Calculated properties

At the rev-vdW-DF2 level, CH3CH2OH adsorbed on the Mo(110) surface shows a d(O_ads–Mo_surf), shortest of 2.36 Å, a d(C–H) in the adsorbate of 1.10 Å, a d_C–C of the adsorbed species of 1.51 Å, a d(C–O) in the adsorbate of 1.48 Å and a d(O–H) in the adsorbate of 0.99 Å. According to vdW-DF2, Hf(OEt)4 adsorbed on bare β-Mo2N(001) (intact molecule, surface coverage 0.69 nm^-2) (remark: the surface is metastable, as it has a lower form) has a length of the shortest adsorbate-to-surface O-Mo bond of 2.22 Å.